Computed values

* pristine TiN(100), reaction Mo(CO)6 → Mo(CO)5* + CO* at a full inhibitor layer of hexafluoroacetylacetone (enol) (bound by Hhfac → C5HO2F6* + ½ H2; 2.8 per nm²), surface cell area 1.78 nm²: optB88-vdW//r2SCAN+rVV10 (remark: not checked against measurements; from a constrained structure, not a true saddle; its electronic state is in doubt) activation barrier from the adsorbed state 5.07 eV
* SiOCH, modeled as methylated amorphous SiO₂ with 2.8 Si-CH₃ and 1.4 OH per nm², reaction Si(NCO)4 → SiC4N4O4(CH3)* (in which the surface's Si-C bond parts, with what it took from the surface in brackets), surface cell area 1.45 nm²: r2SCAN+rVV10 (remark: this method missed its lab check on barriers; one patch of a glass that a learned potential made; the slab may have a lower form) activation barrier from the adsorbed state 2.81 eV, ETS relative to the separated reactants 1.88 eV
* (2×1)-O/W(110) with 1/2 ML of O at 3-fold sites, reaction Ru(tmm)(CO)3 → Ru(CO)3* + tmm* (Ru(tmm)(CO)3 = tricarbonyl(trimethylenemethane)ruthenium), 1.13 nm² supercell, gas pressure 10 Pa: transition-state theory on r2SCAN+rVV10 (remark: this method missed its lab check on sticking probabilities; a bond of the adsorbed molecule is much longer than in the gas; a lower, reacted state exists; a structure isn't fully relaxed; the saddle covers only part of the step; the saddle may be that of another motion; with estimated vibrations) base-10 logarithm of the per-site net rate in s⁻¹ at 150 °C, assuming no competing reactions -3.3, base-10 logarithm of the per-site net rate in s⁻¹ at 250 °C, assuming no competing reactions -3.2, base-10 logarithm of the per-site net rate in s⁻¹ at 350 °C, assuming no competing reactions -3.0, base-10 logarithm of the per-site net rate in s⁻¹ at 450 °C, assuming no competing reactions -3.0
* (0001)-oriented Ru with a (2×2) superstructure of hcp-bound O (one O per four surface Ru atoms), reaction MoCl5 → MoCl4* + Cl* at a full inhibitor layer of aniline (bound by aniline → C6H6N* + ½ H2; 4.0 per nm²), 1.76 nm² supercell, gas pressure 10 Pa: transition-state theory on optB88-vdW//r2SCAN+rVV10 (remark: not checked against measurements; each molecule is taken to wait as the bound ion; from a constrained structure, not a true saddle; the top may be a constrained point on the way into the layer; with estimated vibrations) log10 of the back-reaction rate constant in s⁻¹ at 400 °C 11.4
* bare Cu(111), reaction Ru(dmpd)2 → C14H21Ru* + H* (by C-H scission; Ru(dmpd)2 = bis(2,4-dimethylpentadienyl)ruthenium) at a full inhibitor layer of butanethiol (bound by BuSH → C4H9S* + ½ H2; 6.1 per nm²), less one molecule per cell,, 1.48 nm² cell: rev-vdW-DF2//r2SCAN+rVV10 (remark: not checked against measurements; a higher saddle may lie on the way; a surface atom is drawn up, over an unknown barrier; an unconfirmed saddle) ETS relative to the separated reactants 3.29 eV, activation barrier from the adsorbed state 3.81 eV, ΔETS = ETS(with inhibitor) − ETS(without inhibitor), best site on each surface 2.86 eV
* amorphous HfO₂ with 6.7 OH per 100 Å² of surface, reaction O-[C2H6ClSi]* + HfCl4 → O-HfCl3* + [C2H6ClSi]Cl at a full inhibitor layer of dichlorodimethylsilane (bound by SiMe2Cl2 + H* → SiC2H6Cl* + HCl; 3.3 per nm²), less one molecule per cell,, surface cell area 1.19 nm²: r2SCAN+rVV10 (remark: not checked against measurements; one patch of a glass that a learned potential made; other bonds change too) ΔE, separated reactants → adsorbed products -0.15 eV, reaction energy from the separated reactants to the separated products -0.36 eV